Simulation summary

- Pt₂Mg₃Ba₂ in C2/m: MACE-MPA-0 (machine-learned potential) softest optical mode frequency at q = 0 (negative if unstable) 49.59 cm^-1
- V2Mo3Cr4 in P-3m1: PET-OMat-S (machine-learned potential) softest optical mode frequency at q = 0 (negative if unstable) 145.5 cm^-1
- Ta₂Zr₃C₅ in C2/m: MACE-MPA-0 (machine-learned potential) softest optical mode frequency at q = 0 (negative if unstable) 110.5 cm^-1
- Sn₃Rh₂ in P6₃/mmc: PET-MAD-S 1.6 (machine-learned potential) softest optical mode frequency at q = 0 (negative if unstable) 57.20 cm^-1
- CaSrBa₂ in R3m: SevenNet-l3i5 (machine-learned potential) softest optical mode frequency at q = 0 (negative if unstable) 25.90 cm^-1
- Ni₂CoV₃ in P4/mmm: GGA-PBEsol softest optical mode frequency at q = 0 (negative if unstable) 115.2 cm^-1
- CuAuSr₂ in P2₁/m: PET-MAD-S 1.6 (machine-learned potential) softest optical mode frequency at q = 0 (negative if unstable) 49.55 cm^-1
- Ti3VCN3 in R3m: PET-OMAD-S (machine-learned potential) softest optical mode frequency at q = 0 (negative if unstable) 146.2 cm^-1
- NiLaSiN in P4/nmm: GGA-PBEsol softest optical mode frequency at q = 0 (negative if unstable) 109.9 cm^-1
- Al₂Zn₃Cu₄ in P3̄m1: GGA-PBEsol softest optical mode frequency at q = 0 (negative if unstable) 65.40 cm^-1
- InSbSeTe₂ in R3̄m: SevenNet-l3i5+D3(BJ) (machine-learned potential) softest optical mode frequency at q = 0 (negative if unstable) 24.64 cm^-1
- GaNiO₃ in R3̄: GGA-PBEsol softest optical mode frequency at q = 0 (negative if unstable) 169.9 cm^-1
- Pd₂Co in C2/m: MEAM (force field) softest optical mode frequency at q = 0 (negative if unstable) 99.41 cm^-1
- Zn₃Cu₂Ag in P4/mmm: SevenNet-l3i5 (machine-learned potential) (remark: doubtful: it relaxed to a cell whose proportions differ from the given one's by over 8%) softest optical mode frequency at q = 0 (negative if unstable) 53.12 cm^-1
- Al₆GaAg₂ in C2/m: GGA-PBEsol softest optical mode frequency at q = 0 (negative if unstable) 41.59 cm^-1
- Zr₄Sb₂AsP in P3̄m1: PET-MAD-S 1.6 (machine-learned potential) softest optical mode frequency at q = 0 (negative if unstable) 92.23 cm^-1